Computed values

crystal & symmetry & system & method & remark & result \\
\hline
SrNi2Si(1 0 0) surface & Pmmn, #59 & 4.0 Å film & HSE06 & doubtful: it includes the strain energy of another functional's geometry & γ_surf 1.25 J/m² \\
Rb2KAs & P6_3/mmc, #194 & neutral interstitial hydrogen atom (H_i), 32-atom cell & LDA & - & theoretical largest energy gap near the Fermi level 0.224 eV; theoretical energy of the lowest unoccupied state relative to the highest occupied state 0.000 eV \\
Cs2TaBr6(0001) surface & P-3m1, #164 & 12.5 Å film & WC & - & γ_surf 0.05 J/m² \\
La3Pd8Cu & Cm, #8 & neutral palladium vacancy (VPd) (site 1 of 4), 36-atom cell, from the pure elements & PBEsol & - & E_form 1.47 eV \\
Ti2GaC MAX phase & P63/mmc & Ge substituting for C, 1 in 8 & PBEsol & - & density of states within about 0.4 eV of the Fermi energy 0.427 states/eV per atom \\
MgPb6S7(1 0 0) surface & C2/m, #12 & 12.9 Å film & HSEsol & doubtful: it includes the strain energy of another functional's geometry & γ_surf 0.24 J/m² \\
Sr2Zn2In3Ga3 & C2, #5 & - & PBEsol & - & theoretical band gap 0.00 eV \\
Hf2ZrTi2S10 & C2/m & - & SOGGA & doubtful & electron effective mass m* 0.65 m_0 \\